Calculated properties

When isopropoxodimethylaluminium adsorbed on a full inhibitor layer of acetic acid (bound by AcOH + OH* → C2H3O2* + H2O; 3.4 per nm²), less one molecule per cell, on amorphous SiO2 with 4.1 OH per nm² (1.45 nm² cell) is calculated with transition-state theory on ωB97M-V//r²SCAN+rVV10 (remark: not checked against measurements; one patch of a glass that a learned potential made; the slab has a lower form; with estimated vibrations), the Arrhenius activation energy for molecular desorption (250 °C) is 1.38 eV, the log10(k$_{des}$/s⁻¹) for molecular desorption at 150 °C is 3.7, the log10(k$_{des}$/s⁻¹) for molecular desorption at 250 °C is 6.9 and the log10(k$_{des}$/s⁻¹) for molecular desorption at 350 °C is 9.0.